compound	symmetry	theory	average spacing between adjacent layers [Å]
WSSe	Cm	PBE+D3(BJ)	6.238
TaWS₄	Cm	PBE+D3(BJ)	5.918
Hf₂TiS₆	C2/m	r2SCAN+D3(BJ)	5.804
FeNbSe₄	Cm	PBE+D3(BJ)	6.257
ordered Hf₀.₇₅Zr₀.₂₅Se₂	C2/m	r2SCAN+D3(BJ)	6.192
TaTi₂Se₆	C2/m	r2SCAN+rVV10	6.156
HfVS₄	P2/m	PBE+D3(BJ)	5.582
PbV2O6	C2/m	rev-vdW-DF2	8.887
HfSnS₂Se₂	P2/m	PBE+D3(BJ)	5.896
BiSbTe₃	C2/m	r2SCAN+D3(BJ)	10.40
ordered GaTe₀.₂₅Se₀.₇₅	P2/m	r2SCAN+D3(BJ)	8.178
NbSeSBr₂	C2/m	r2SCAN+D3(BJ)	6.443